Computed values

A (001)-oriented film of Sc<sub>5</sub>Bi<sub>4</sub>Se (about 15 Å thick (on the ordered crystal's own axes), with Sb for the outermost Bi) was studied in DFT (LDA), where its average DOS within approximately ±0.2 eV of the Fermi level equals 0.280 states/eV per atom.
a (101)-oriented Ca<sub>5</sub>Au<sub>4</sub>Ge surface (P4/mmm, #123) (10.4 Å film) was studied in HSEsol, where its calculated band gap equals 0.0 eV.
Within DFT-HSE06, Sr<sub>2</sub>Ni (P-1, #2) is found to have a calculated band gap of 0.0 eV.
Palladium at the copper position (site 3 of 3) in ScHf<sub>2</sub>Cu<sub>9</sub> (C2/m, #12) (1 in 27) was studied in DFT-HSE06 (remark: doubtful: it includes the strain energy of another functional's geometry), where its substitutional energy equals -1.1 eV.
Within HISS, a (010)-oriented CuFe<sub>2</sub>S<sub>3</sub> surface (Pnma, #62) (9.6 Å film) (remark: doubtful) is found to have an electron affinity χ of 5.5 eV.
AgHg<sub>2</sub>AlTe<sub>4</sub> (I-42m, #121) was studied in DFT-HSE06, where its arithmetic mean of the Voigt and Reuss shear moduli equals 16.77 GPa, its polycrystalline Young's modulus (Hill) equals 44.46 GPa, its single-crystal elastic constant C11 equals 56.88 GPa, its single-crystal elastic constant C12 equals 35.09 GPa, its single-crystal elastic constant C13 equals 36.09 GPa and its single-crystal elastic constant C33 equals 55.00 GPa.
Within DFT-HSE06, a (001)-oriented CsZnBr<sub>3</sub> surface (C2/m, #12) (11.6 Å film) is found to have a mean nearest-neighbour distance of 2.661 Å, a vertical distance between the film's topmost and bottommost nuclei of 8.777 Å and a minimum interatomic distance of 2.362 Å.
Hydrogen at the carbon position (4-fold site) in Al<sub>8</sub>C<sub>3</sub>N<sub>4</sub> (R-3m, #166) (1 in 9) was studied in DFT-r2SCAN, where its lattice parameter a equals 3.182 Å, its lattice parameter c equals 56.23 Å, its average distance from the dopant site to its 4 nearest neighbors equals 2.052 Å and its relative change in volume per atom equals -0.421 %.
The (010) surface of Fe3B (Pnma) (9.8 Å film) was studied in HSE12s, where its calculated band gap equals 0.0 eV.
Hafnium at the niobium position in NbRhCu<sub>4</sub> (F-43m, #216) (1 in 4) was studied in DFT-PBEsol, where its substitutional energy equals -1.1 eV.
Within r²SCAN+D3(BJ), a (010)-oriented ordered In<sub>0.4</sub>Al<sub>0.6</sub>P<sub>0.6</sub>As<sub>0.4</sub> surface (Cm, #8) (8.1 Å film) is found to have a γ<sub>surf</sub> of 0.9 J/m².
Within PET-OMAD-S (machine-learned potential), a neutral Mg-on-W antisite in MgWPd6 (P4/mmm) (32-atom cell, from the pure elements) is found to have a defect formation energy of -1.9 eV.